At the r²SCAN+rVV10 level, the RuAl(110)-supported Au_3 cluster (bare support) (adsorbed without reacting with the surface) (remark: this method missed its lab check; the program warned about an electronic state; the slab's magnetism may be an artefact) shows a flat-lying to heaped or upright conversion energy of 1.05 eV.

At the r2SCAN level, a Ga atom (bonded to 5 O; 3.73 Å from the defect) at an O vacancy holding one H (charge +1; as H on metal; the missing O was bonded to 3 Ga; nearest metals Ga at 1.8 Å, Ga at 1.8 Å, Ga at 2.0 Å, Zn at 2.9 Å and Ga at 3.0 Å) in amorphous gallium zinc oxide with an atomic Ga:Zn ratio of 5:1 (remark: such values missed their lab check; a learned potential made the glass) shows a nuclear quadrupole coupling constant C_Q of ⁷¹Ga of -17.3 MHz and a ηQ of 0.71.

According to HSE06 ΔSCF on r²SCAN geometries, a Zn atom (neighbours O at 1.95, 2.03 and 2.06 Å; H at 1.67 Å; nearest metal In at 3.01 Å; 1.67 Å from the defect) at an O vacancy holding two H (charge +2; as one H on metal and a hydroxyl; the missing O was bonded to 2 In and 1 Zn; nearest metals Zn at 1.8 Å, In at 2.2 Å, In at 2.5 Å, In at 3.4 Å and In at 3.4 Å) in amorphous indium zinc oxide with an atomic In:Zn ratio of 5:1 (remark: not checked against measurements; a learned potential made the glass; without the cell's charged background, about 0.2 eV higher per unit of positive charge) has a Zn 2p binding energy relative to the average for zinc in the defect-free film of 0.66 eV.

At the rev-vdW-DF2 level, CH₃* on Rh(100) (remark: this method missed its lab check on binding energies) shows a ΔG_ads (harmonic approximation, 200 °C, 10 Pa) of -1.01 eV, a ΔG_ads (harmonic approximation, 300 °C, 10 Pa) of -0.77 eV and a ΔG_ads (harmonic approximation, 400 °C, 10 Pa) of -0.54 eV.

At the HSE06 level, Ag on Ti's site in tetragonal SrTiO3 in I4/mcm (charge 0, spin 1/2, about C1 symmetry, nucleus: Ag with 6 O at 1.97 to 2.11 Å, part of the defect and with the most spin) (remark: this charge is never the stable one; some of the distortion may be the host's own) shows a Voronoi spin population of the atom of 0.370 electrons, an integrated s spin density inside the atomic PAW sphere of -0.003 electrons, a Np↑ − Np↓ in the atom's PAW sphere of -0.006 electrons and an integrated d spin density inside the atomic PAW sphere of 0.386 electrons.

At the r²SCAN+rVV10 level, a Ga atom (in CH3Ga; bonded to C, and to 3 Pd of the surface) of reacted GaMe3 (split into CH3Ga (on Pd) and 2 × CH3 (on Pd)) on adsorbate-free Pd (111) facet (areal coverage of 0.95 per square nanometer) (remark: other products may be lower) shows a length of the Ga–C bond of 1.95 angstrom, a smallest r(Ga–Pd) to a substrate atom of 2.40 angstrom, a maximum Ga–Pd bond distance to the substrate of 2.44 angstrom and a perpendicular height above the outermost heavy atom of the adsorbate-free substrate of 1.8 angstrom.

At the HISS level, a Ge–vacancy defect pair (Ge_Al–V_N) in 2H-AlN (spin state with total moment 0 μB for defect charge +2 and 1 μB for defect charge +1) shows a mass-weighted displacement ΔQ between charge states +2 and +1 of 2.82 amu^½ Å and a max. atomic displacement, +2/+1 of 0.38 angstrom.

According to r2SCAN, F at the fcc Cu Σ9 (114)[11̄0] symmetric tilt GB (Cu substitutional site, 3.0 Å off the boundary plane, 1 solute/1.08 nm²) (remark: this method missed its lab check) has an energy of the segregated solute minus that of the solute on a substitutional site in bulk Cu of -0.29 eV.

At the r²SCAN+rVV10 level, an F atom (bonded to 3 La of the surface) of reacted ClF3 (split into ClF2 (on La) and F (on La)) on hydroxylated hexagonal La2O3(0001), with 10.0 OH per nm² (coverage 0.83 per nm²) (remark: one of several forms of this termination; the surface is metastable, as it has a lower form; other products may be lower) shows a smallest r(F–La) to a substrate atom of 2.42 angstrom, a maximum F–La bond distance to the substrate of 2.63 angstrom and a perpendicular height above the outermost heavy atom of the adsorbate-free substrate of -0.8 angstrom.

At the LAK on r²SCAN geometries level, a Zn atom (bonded to 4 O; 3.37 Å from the defect) at an O vacancy holding one H (charge +1; as H on metal; the missing O was bonded to 3 In and 1 Ga; nearest metals Ga at 1.7 Å, In at 2.4 Å, In at 2.4 Å, In at 2.8 Å and Zn at 3.5 Å) in amorphous In-Ga-Zn oxide (In:Ga:Zn = 5:1:6) (remark: such values missed their lab check; a learned potential made the glass) shows a QCC C_Q for Zn-67 of 18.6 MHz.

According to r2SCAN, a Mn substitutional on Al in ordered Ga₀.₈₇₅Al₀.₁₂₅As in #216 (ordered phase of the alloy) has an unpaired electron count at charge 0 of 4, an unpaired electron count at charge -1 of 5, a m_loc(Mn), q = 0, PAW-sphere projection of 4.03 μB and a m_loc(Mn), q = -1, PAW-sphere projection of 4.21 μB.

According to r²SCAN+rVV10, a C atom (in C2H5Zn; bonded to 2 H, C and Zn) of the adsorbed product of the step ZnEt2 → ZnEt* + Et* on bare wurtzite ZnO(10-10) (coverage 0.75 per nm²) (remark: the product may have lower forms) has a length of the C–H bond of 1.09 angstrom, an interatomic distance between bonded C atoms of 1.53 angstrom, a length of the C–Zn bond of 1.92 angstrom and a perpendicular height above the outermost heavy atom of the adsorbate-free substrate of 2.9 angstrom.

According to RPBE molecular dynamics, one impact of a neutral 15 eV Ar atom on (100)-oriented Si slab with a 2×1 reconstruction and every dimer atom singly terminated by H (perpendicular impact 0.1 Å from the middle of the biggest gap between the top atoms, trajectory 1.91 Å from Si 1.2 Å under the top and 0.15 Å from Si 2.5 Å under the top, substrate T = 0 K) (remark: not checked against measurements; one trajectory, not a mean) has an E_kin(reflected Ar) of 0.79 eV and an E_f/Ei of the scattered Ar of 5.3 %.

According to ωB97X-D3(BJ), a gas-phase ligand-exchange intermediate (reactants InF₃ + SiH₂I₂, products InF₂I + SiH₂FI) (2S+1 = 1, bonds present: old and new, off-path structure) has a r_Si–F (bond formed during the reaction) of 1.89 angstrom and a Mayer bond index of the Si-F bond that the reaction creates of 0.53.

According to G0W0@ωB97X-D3(BJ)//ωB97X-D3(BJ), gaseous Cu(allyl)2 (name: bis(allyl)copper) (remark: not checked against measurements) has a binding energy of occupied level 7 counted down from the HOMO, degenerate levels counted once of 10.3 eV, a binding energy of occupied level 8 counted down from the HOMO, degenerate levels counted once of 10.6 eV, a binding energy of occupied level 9 counted down from the HOMO, degenerate levels counted once of 10.7 eV, a binding energy of occupied level 10 counted down from the HOMO, degenerate levels counted once of 11.0 eV, a binding energy of occupied level 11 counted down from the HOMO, degenerate levels counted once of 11.3 eV and a binding energy of occupied level 12 counted down from the HOMO, degenerate levels counted once of 12.3 eV.

According to transition-state theory with Eckart tunneling on PBE0-D3(BJ)//ωB97X-D3(BJ), the gas-phase formation of Si(NH₂)₂(OCH₃)₂ and CH₃OH from Si(NH₂)(OCH₃)₃ and NH₃ by protonolysis (remark: the same calculation in ωB97M-V missed its lab check on rates) has a log₁₀ of the second-order rate constant (cm³ molecule⁻¹ s⁻¹) in the infinite-pressure limit at 100 °C of -28.5, a log₁₀ of the second-order rate constant (cm³ molecule⁻¹ s⁻¹) in the infinite-pressure limit at 200 °C of -25.6, a log₁₀ of the second-order rate constant (cm³ molecule⁻¹ s⁻¹) in the infinite-pressure limit at 300 °C of -23.7 and a log₁₀ of the second-order rate constant (cm³ molecule⁻¹ s⁻¹) in the infinite-pressure limit at 400 °C of -22.3.

According to rev-vdW-DF2, an ordered monolayer of the carboxylic acid C7H6O2 (R-COOH → RCOO* + H*, R = phenyl, H* on a surface anion) on uncovered (110) surface of GeO₂ with the rutile structure (areal density 4.2 nm⁻², 3-molecule supercell) (remark: this kind of calculation missed its lab check; sensitive to the slab's thickness; such tilts were far too large) has an average chain tilt angle with respect to the surface normal of 26.3 °.

According to ωB97M-V/SMD//B3LYP-D4, the reaction of Si(NH₂)(OH)₂-NHSiH₃ (cluster model of silicon nitride) with HO₂⁻ in water that cleaves the Si-N bond of the cluster while leaving the O-O bond of HO₂⁻ intact (associative attack at 1 molar etchant, with 3 more water molecules included explicitly) (remark: this method missed its lab check; a deeper minimum may come first, from which it would be higher; ωB97M-V's Si-N barriers are far below those from measured etch rates) has a Δ‡G at 25 °C (greatest increase from the reactants or any preceding local minimum) of 39.1 kJ/mol, a log10(k_Eyring/s⁻¹) per bond at 25 °C with 1 mol/L etchant of 5.9 and a log10 of the dilute-limit bimolecular TST rate constant per bond in M⁻¹ s⁻¹ at 25 °C of 5.9.

According to harmonic transition-state theory on RPBE//rev-vdW-DF2, the loss of one O atom from adsorbed MoO₂Cl₂ to the Mo(321) surface, leaving MoOCl₂* and O*, at a NH precoverage of 12.6 per nm² (slab cell with a surface area of 1.11 nm²) (remark: a bond is so stretched that an adsorbate may be little more than its pieces; it may split as it lands; the barrier may be far too high, as the path may not begin at the reactant's lowest pose; the layer rearranges into a higher form than its reference, and a lower one may exist; the barrier may be far too high, as the top wasn't joined to the reactant; no saddle, as the path falls straight to the products; may be too fast, as any rise to the separated fragments isn't counted) has a 200 °C forward rate constant, log10(k/s⁻¹) of 6.0, a 300 °C forward rate constant, log10(k/s⁻¹) of 7.1 and a 400 °C forward rate constant, log10(k/s⁻¹) of 7.9.

According to r²SCAN+rVV10//rev-vdW-DF2, the reaction Ru(acac)3* → Ru(CH₃C(O)CHC(CH₂)O)(acac)2* + H* on Ru(0001) predosed with 15.7 Zn per nm² (1.59 nm² cell, acac: acetylacetonate) (remark: the same calculation in rev-vdW-DF2 missed its lab check on clean surfaces' barriers) has an activation energy from the adsorbed reactant of 1.19 eV and an apparent activation barrier, referenced to the gas-phase reactant of 0.45 eV.

According to r2SCAN, a freestanding (110) thin film (t = 0.7 nm) of Nb in #229 (thickness: 3 atomic layers, top-side adsorbate: ordered H at 6.4 atoms/nm², temperature: 300 K, transport direction: [001]) (remark: not checked against measurements) has a ballistic conductance per unit width of 12.5 G₀/nm, a ballistic conductance per unit cross-sectional area of 1.37 ×10¹⁵ S/m², a ballistic conductance per unit area relative to bulk of 0.719, a conductivity normalised by its bulk value at the same constant τ of 0.674 and a G_bal/G_bal,clean along the same crystal direction of 0.809.

At the RPBE//r²SCAN+rVV10 level, the removal of one surface atom as TiF4(g) on HF-covered hydroxylated anatase TiO₂(001) (terminal OH density 4.7 nm⁻², HF coverage 4.7 nm⁻²) (1.28 nm² slab cell) (remark: not checked against measurements; a rebuilt layer, which a real surface needn't reach; an upper bound) shows an energy of removal at the most favourable site found, using surface ligands where any are needed of 1.80 eV.

At the r²SCAN+rVV10 level, a B atom (in BCl2; bonded to 2 Cl, and to O of the surface) of reacted BCl3 (split into BCl2HO (with OH from the slab, with no bond to the surface) and Cl (on Ge)) on Ge(100)-(2×1), with one OH and one H on each dimer, and every OH on the same side of the row (coverage 0.78 per nm²) (remark: other products may be lower) shows a length of the B–Cl bond of 1.77 angstrom, a bond length between adsorbate B and surface O of 1.33 angstrom and a perpendicular height above the outermost heavy atom of the adsorbate-free substrate of 1.7 angstrom.

At the PBEsol on rescaled r²SCAN geometries level, the V_Si–F complex in Ti₅Si₃ in #193 (F uptake from HF with H₂ evolution, at a site bordered by 3 Ti, counting the cost of creating the vacancy by moving one Si to its elemental phase) (remark: not checked against measurements) shows a solution energy without ZPE correction of 2.84 eV and an energy of solution corrected for zero-point vibrations using r2SCAN frequencies of 2.78 eV.

At the r2SCAN level, an Al–N defect pair (Al_Zr–N_O) in monoclinic ZrO₂ in #14 (charge +3, at a 3-fold site of O, C1 symmetry, local vibrational mode: the 2nd highest of 2, an asymmetric O-N-O stretch) (remark: its lab check passed, but had no case like this) shows a vibrational frequency in the harmonic approximation of 981 1/cm, a harmonic mode frequency ω (72-site supercell, Brillouin zone sampled at one point) of 991 1/cm, a harmonic vibrational frequency with the defect's ¹⁴N replaced by ¹⁵N of 961 1/cm and a harmonic LVM frequency with one ¹⁶O located 1.36 Å from the defect N replaced by ¹⁸O of 967 1/cm.

At the r²SCAN+rVV10 level, Bi3 cluster on freestanding monolayer MoS₂ with one in 16 top S atoms missing (most stable structure that is 3D or stands on the surface) shows a smallest Bi-Bi separation within the cluster of 2.78 angstrom, a shortest distance to a surface S atom of 2.67 angstrom, a cluster net charge from Bader analysis of 0.63 e, a cluster net spin magnetic moment from Hirshfeld analysis of 0.6 μB and an energy to detach the cluster from the support with its shape held frozen (positive if bound) of 3.01 eV.

According to r²SCAN-D4/SMD//B3LYP-D4 with no outer waters, the aqueous conversion of [Fe(C2H3O2)3(H2O)3] (octahedral, sextet, ligand bound by 3 carboxyl O) to [Fe(C2H3O2)3(H2O)2] (pentagonal bipyramidal, sextet, ligand bound by 5 carboxyl O) (balanced by liquid water; ligand, in any protonation state: acetate) (remark: not checked against measurements) has a standard Gibbs energy difference (products − reactants) at 25 °C of 12.1 kJ/mol.

According to harmonic transition-state theory on RPBE//rev-vdW-DF2, AlH(CH₃)₂* → Al(CH₃)₂* + H* on I-precovered Al/Sc-terminated Al₃Sc(111) (5.2 I/nm²) (slab cell with a surface area of 1.16 nm²) (remark: an adsorbed state may be short-lived) has a 200 °C forward rate constant, log10(k/s⁻¹) of 11.4, a 300 °C forward rate constant, log10(k/s⁻¹) of 11.6 and a 400 °C forward rate constant, log10(k/s⁻¹) of 11.8.

At the r²SCAN+rVV10 with HSE06 band edges level, a Pt substitutional on Bi in BiSbTe₃ in #10 (chemically ordered alloy, growth conditions giving the lowest formation energy, Δμ(Pt) = -1.14 eV, Δμ(Bi) = -0.57 eV with respect to elemental Pt and Bi) (remark: an unsure finite-size correction; not checked against measurements) shows an energy of formation for net charge +1 with the electron chemical potential at the VBM of 1.04 eV, an energy of formation for net charge 0 with the electron chemical potential at the VBM of 1.40 eV, an energy of formation for net charge -1 with the electron chemical potential at the VBM of 1.84 eV and a ΔHf (EF = E_VBM + Eg/2) of 1.34 eV.

At the r²SCAN on HSE06 geometries level, a Nb–vacancy defect pair (Nb_Hf–V_O) in monoclinic HfO₂ (charge -2, spin 1/2, on the O site with 4 Hf at a mean 2.20 Å, about C1 symmetry, nucleus: Hf with 7 O at 2.04 to 2.28 Å, 3.45 Å from the atom with the most spin) shows a Voronoi spin population of the atom of 0.002 electrons.

According to DD-RSH-CAM, Ir on Cd's site in wurtzite CdS in P63mc has an emission linewidth at room temperature for electron capture by the +1 charge state of 0.40 eV.

According to DD-r²SCAN, a P–vacancy defect pair (P_Si–V_Si) in zincblende Si₀.₅Ge₀.₅ in #216 (atomically ordered alloy, net magnetization 1 μB/cell (q = -2), 0 μB/cell (q = -3)) (remark: the same atoms are lower as another defect) has an E(2−/3−) - E_VBM of 1.06 eV and an E_CBM - E(2−/3−) of 0.04 eV.